At the HSE06 level, MoCl4 in Cmmm shows a net magnetic moment of 0.00 μB/atom. According to LDA, AgSnZnMnSe₄ in C2 (parallel spin alignment) has a net magnetic moment of 0.51 μB/atom. According to PBEsol, Eu₂AgAuAs₂ in P6̄m2 has a net magnetic moment of 2.33 μB/atom. According to SCAN+rVV10, V3NbFe2 in P4/mmm (remark: doubtful) has a net magnetic moment of 0.05 μB/atom. At the LDA level, Ni₄Sn in R3̄m (same cell size and shape as Cu₄Sn) shows a net magnetic moment of 0.34 μB/atom. At the HSE12s level, SrCo3 in R-3m (on the lattice of SrCu3) shows a net magnetic moment of 1.41 μB/atom. At the LDA level, vanadium tribromide in C2/m (same cell size and shape as VCl₃) shows a net magnetic moment of 0.50 μB/atom. At the HSE06 level, ZrTaTi2V2Ru2 in P-4m2 shows a net magnetic moment of 0.00 μB/atom. According to v2-sregTM, MgTi₃Co₄ in R3̄m has a net magnetic moment of 0.26 μB/atom. At the OFR2 level, Fe7Ni in Fm-3m (remark: not the ground state) shows a net magnetic moment of 2.38 μB/atom. According to LDA, Ta₅VPt₂ in P4̄m2 (magnetic ordering: ferromagnetic) has a net magnetic moment of 0.00 μB/atom. At the HSE06 level, La₂DyAg in I4/mmm shows a net magnetic moment of 1.41 μB/atom. According to rev-vdW-DF2, FeNiCl₆ in P3̄1m has a net magnetic moment of 0.48 μB/atom. According to PBEsol, Pt₃Ni₅ in I4̄m2 has a net magnetic moment of 0.56 μB/atom. At the PBEsol+SOC level, CoCuAs in P4/nmm shows a net magnetic moment of 0.09 μB/atom. At the rev-vdW-DF2 level, FeGe₂F₆ in P1̄ (-2% equibiaxial strain in (001)) shows a net magnetic moment of 0.44 μB/atom. At the HSE06 level, VZnCd₂Sn₃ in C2/m (remark: not the ground state) shows a net magnetic moment of 0.42 μB/atom. At the r2SCAN level, Ti₂Cu in Fd3̄m shows a net magnetic moment of 0.50 μB/atom. According to r2SCAN, Ti₄CrCu₃ in P4/mmm has a net magnetic moment of 0.33 μB/atom. At the r2SCAN level, SrMnSn in P4/nmm (at 1 GPa) shows a net magnetic moment of 0.00 μB/atom. According to r2SCAN, NiCo₄Pd in P3m1 has a net magnetic moment of 1.41 μB/atom. At the PBEsol level, MnAu₉Ni₂ in P4/mmm shows a net magnetic moment of 0.36 μB/atom. According to HSE06, Sc₂Ni₉Ga in P4/mmm (-1.2% equibiaxial strain in (001)) (remark: doubtful: the cells may be in different spin or electronic states, so their differences needn't come from the stated change) has a net magnetic moment of 0.25 μB/atom. At the PBEsol level, CaCo₂O₃ in Cmmm shows a net magnetic moment of 0.49 μB/atom.